Simulation summary

ordered Cs$_{0.5}$Rb$_{0.5}$Br [P4/mmm] / r²SCAN0 (remark: doubtful: it includes the strain energy of another functional's geometry) / alloy formation enthalpy from the Fm-3m parent compounds RbBr and CsBr 12.92 meV atom⁻¹